First-principles data

We ran HSE06 on r2SCAN geometries on an O atom (bonded to 2 Ga and 1 Zn; 2.74 Å from the defect) at an O vacancy (charge 0; the missing O was bonded to 2 Ga and 1 Zn; nearest metals Ga at 1.4 Å, Ga at 1.7 Å, Zn at 2.3 Å, Ga at 3.1 Å and Ga at 3.1 Å) in gallium zinc oxide (amorphous, 2 Ga per 1 Zn) (remark: such values missed their lab check; a learned potential made the glass) and found that its ¹⁷O quadrupole coupling C_Q (eQV_zz/h) is 6.04 MHz.
When an O atom (bonded to 3 In and 1 Ga at 2.00 to 2.31 Å) in amorphous indium gallium zinc oxide with an atomic ratio of In:Ga:Zn = 3:1:1 (quenched structure 6, no defects) is calculated with r2SCAN with semicore states (remark: such values missed their lab check; a learned potential made the glass), the ¹⁷O quadrupole coupling C_Q (eQV_zz/h) is 2.83 MHz.
When an O atom (bonded to 4 Zn; 3.75 Å from the defect) at interstitial H (charge -1; as H on metal; nearest metals Zn at 1.8 Å, Zn at 1.8 Å, Zn at 2.6 Å, Zn at 2.8 Å and Zn at 2.8 Å) in amorphous Ga-Zn oxide (Ga:Zn = 1:5) is calculated with r2SCAN (remark: such values missed their lab check; a learned potential made the glass; usually not the lowest form at this charge; the sign means little, as η is near 1), the ¹⁷O quadrupole coupling C_Q (eQV_zz/h) is 1.20 MHz and the asymmetry parameter η of the electric field gradient tensor is 0.96.
We ran LAK on r2SCAN geometries on an O atom (bonded to 2 Ga and 2 Zn at 1.88 to 2.11 Å) in amorphous indium gallium zinc oxide with an atomic ratio of In:Ga:Zn = 3:2:1 (quenched structure 4, no defects) (remark: such values missed their lab check; a learned potential made the glass) and found that its ¹⁷O quadrupole coupling C_Q (eQV_zz/h) is -2.58 MHz.